{"formula": "trigonal Ga2InN3", "sg": "P3m1", "xc": "HSEsol", "calculated band gap [eV]": 1.55}
{"formula": "InAlN2", "sg": "I-42d", "measured": "Al0.5In0.5N (alloy, wurtzite, P63mc): optical gap 2.56 eV (film, sputtered on sapphire, degenerate n-type 10^20-10^21 cm-3, Burstein-Moss shifted)", "xc": "HSE06@PBE", "calculated band gap [eV]": 2.36}